Calculated properties

Compound	Symmetry	Functional	Result
Ni3CuLi4O8	C2/m	r2SCAN+U	effective density of valence states at 300 K 6.2e+19 per cm³; distance to the next valence band of its spin 0.15 eV; distance to the valence top of the other spin 0.00 eV
InPt2RhBa8	P2/m	r2SCAN	electrons per atom (filled shells, In 5s) 1.7; band centre from the Fermi level (filled shells, In 5s) -5.08 eV; electrons per atom (filled shells, In 5p) 3.1; band centre from the Fermi level (filled shells, In 5p) -0.76 eV
perovskite holmium manganite	-	r2SCAN+U	electron effective mass 1.60 electron masses
LuCsTe2	P6_3/mmc	r2SCAN shifted to the HSE06 gap + SOC	refractive index at 589 nm (across c) 2.84; refractive index at 589 nm (along c) 2.66